Calculated properties

Within PBE, Cu2AlGaO4 (space group P-3m1) is found to have a calculated minimum direct band gap of 1.949 eV.
Pb3Zn2SeTe4 (space group C2/m) was studied in HSE03, where its calculated minimum direct band gap equals 0.749 eV.
InAl3O6 (space group R3) ((0001) in-plane biaxial strain of +2%) was studied in PBEsol, where its calculated minimum direct band gap equals 3.394 eV.
Within r²SCAN0, LuAlZr2O7 (space group Imma) is found to have a calculated minimum direct band gap of 3.657 eV.